DFT results

Ir2NiO6(1 0 0) surface in P42/mnm, no. 136, film thickness 4.4 Å by LDA -> net magnetization 0.12 Bohr magnetons per atom
LaPd2Sb2 in Cmme, no. 67, Hf(La) center, 1/6 substitution by PBEsol -> DOS near EF (about ±0.4 eV) 0.413 states/eV per atom
Sc2HfZn6(10-10) surface in P6/mmm, no. 191, film thickness 19.3 Å by HISS (remark: doubtful: it includes the strain energy of another functional's geometry) -> γ_surf 1.60 J/m²
Ba3Zn4Ge2 in C2/m, (110) surface, 8.2 Å film by PET-MAD-S 1.6 (machine-learned potential) -> γ_surf 0.77 J/m²
MnFe4Ni5 in P4/m, no. 83 by PBEsol -> volume per atom 10.8 Å^3/atom
Ca2Pt3InGa4 in P-4m2, no. 115, Ca(Ga)× center (site 2 of 3), vs. pure elements, 30 atoms/cell by PBEsol -> E_f 0.80 eV
Cu8Au in Immm by BEEF-vdW (remark: doubtful: it includes the strain energy of another functional's geometry) -> E_f 0.04 eV per atom
CuIrS2 in C2/m, no. 12 by LDA (remark: doubtful) -> CBM effective mass 0.38 m_0
Cs2LiAgBr2Cl2 in Pmm2 by HSE06 -> average distance between each Cl atom and its closest neighbour 2.586 Å
BiSbTe3 in P21/m, sheet, 2 layers by rev-vdW-DF2 -> EA 4.63 eV
Sb4Se3Te3 in Cm, no. 8, P(Te) center (site 2 of 3), 1/9 substitution by HSE06+D3(BJ) (remark: doubtful: it includes the strain energy of another functional's geometry) -> substitution energy E_sub 1.02 eV
Rb2RuI6 in Fm-3m, (111) surface, 12.7 Å film by WC -> net magnetization 0.22 Bohr magnetons per atom
Ta2NbMo8(0 0 1) surface in C2/m, no. 12, film thickness 20.5 Å by HSE06 -> DOS near EF (about ±0.2 eV) 0.457 states/eV per atom
Sc2SiS in R-3m, (11-20) surface, 9.2 Å film by r2SCAN -> calculated electronic band gap 0.00 eV
stannite-type Cu2CdSnTe4 by LDA -> calculated width of the largest electronic gap close to EF 0.377 eV, calculated E_LUMO − E_HOMO 0.000 eV
In3AsSb2 in C2/m, no. 12 by r2SCAN -> DOS near EF (about ±0.4 eV) 0.346 states/eV per atom
ScPt2In(1 1 0) surface in P4/mmm, no. 123, film thickness 17.0 Å by LDA -> DOS near EF (about ±0.2 eV) 0.431 states/eV per atom
Nb13Pd3 in Amm2, Mo substituting for Nb (site 5 of 7), 1 in 26 by WC -> DOS near EF (about ±0.4 eV) 0.908 states/eV per atom
Y2CuSe in Cmcm, (100) surface, 11.6 Å film by HSE06 -> work function φ 2.80 eV
BaCuSe2 in P4/nmm, (100) surface, 9.1 Å film by r2SCAN+SOC -> work function φ 4.70 eV
Ta2CoAl3 in R-3m, no. 166 by r2SCAN -> volume per atom 14.5 Å^3/atom
Fr4AuCl3 in Cmmm, no. 65, V(Au)× center, 32 atoms/cell by HSE06 -> calculated width of the largest electronic gap close to EF 2.916 eV, calculated E_LUMO − E_HOMO 0.485 eV, net spin magnetic moment per cell 1 μB, largest atomic spin magnetic moment 0.022 μB
Na2FeSe2 in Ibam, no. 72, Al(Fe) center, 1/6 substitution by PBEsol (remark: not the ground state) -> calculated E_LUMO − E_HOMO 0.000 eV
Ni3PdAl4 in R3, no. 146 by PBEsol -> DOS near EF (about ±0.4 eV) 0.361 states/eV per atom, ΔE_mix vs. P213 PdAl and P213 NiAl 21.99 meV per atom